compound & space group & method & E$_f$ [eV atom⁻¹] & experimental value \\
\hline
LiRhIn$_2$ & Fm$\bar{3}$m & DFT (r2SCAN) & -0.50 & - \\
BaMnIrO$_6$ & P$\bar{3}$1c & r2SCAN+U & -1.80 & - \\
Sc3V2Ga4 & P63/mcm & DFT-PBE & -0.39 & - \\
beta-lithium beryllium silicate & - & DFT-PBE & -2.62 & - \\
vanadium monoxide & Amm2 & r2SCAN+U & -2.09 & VO (face-centred cubic, Fm-3m): formation enthalpy -431.8 kJ/mol, or -2.238 eV/atom (298 K) \\
EuTa4C3N2 & R-3m & DFT (r2SCAN) & -0.96 & - \\
Ca2Fe7O11 & C2/m & r2SCAN+U & -1.96 & - \\
ZrBeB & P$\bar{6}$m2 & DFT-PBE & -0.59 & - \\
CsCl & P63/mmc & DFT-PBE & -1.97 & CsCl (Pm-3m): formation enthalpy -2.2959 eV/atom (298 K) \\
wurtzite aluminum arsenide & P6$_3$mc & r2SCAN+rVV10 & -0.60 & AlAs (cubic, F-43m): formation enthalpy -116.3 kJ/mol (298 K) \\
BeB2O4 & R-3 & hybrid DFT (HSE06) & -2.62 & - \\
LiCdI$_3$ & P3m1 & r2SCAN+rVV10 & -0.93 & - \\
sodium cyanate & P2$_1$2$_1$2$_1$ & DFT-PBE & -0.92 & - \\
Ni$_3$FeS$_4$ & P$\bar{3}$m1 & DFT (r2SCAN) & -0.48 & - \\
barium hexafluorosilicate & P6$_3$mc & DFT (r2SCAN) & -3.82 & BaSiF6 (R-3m): formation enthalpy -2894 kJ/mol (298 K) \\
BaYCuSe3 & Cmcm & r2SCAN+rVV10 & -1.86 & - \\
manganese titanate & R3c & r2SCAN+U & -2.80 & MnTiO3 (R-3): formation enthalpy -1355.6 kJ/mol (298 K) \\
Li$_3$AuO & Pm$\bar{3}$m & r2SCANh & -1.26 & - \\
Ca$_2$LuF$_7$ & Aem2 & DFT (r2SCAN) & -4.29 & - \\
Be$_2$TcN$_3$ & P6$_3$/mmc & DFT (r2SCAN) & -0.83 & - \\
ScNbNiC$_3$ & P4/nmm & DFT (r2SCAN) & -0.45 & - \\
CaMgFe$_4$P$_4$ & P4/mmm & r2SCAN+rVV10 & -0.60 & - \\
KAs$_2$ & C2/m & r2SCAN+rVV10 & -0.47 & KAs2 (phase not stated): formation enthalpy -127.2 kJ/mol (298 K) \\
kappa-alumina & - & DFT (r2SCAN) & -3.28 & formation enthalpy -397 kcal/mol (κ, 298 K) \\
Na$_2$MnCl$_6$ & R3 & r2SCAN+U & -1.48 & - \\
Hf3Mn2 & I4/mmm & DFT (r2SCAN) & 0.00 & - \\
CrTi$_2$O$_5$ & P$\bar{1}$ & r2SCAN+U & -2.97 & - \\
Ba$_2$ZrTiO$_6$ & P4mm & hybrid DFT (HSE06) & -3.32 & - \\
CsKSe & Pnma & r2SCAN+rVV10 & -1.34 & - \\
La$_2$CuTiO$_6$ & P2$_1$/c & DFT (r2SCAN) & -3.08 & - \\
CsPb2InO6 & Cmcm & r2SCAN+rVV10 & -1.36 & - \\
Cs$_6$V$_2$Cl$_7$F$_5$ & P4/mmm & r2SCAN+U & -2.49 & - \\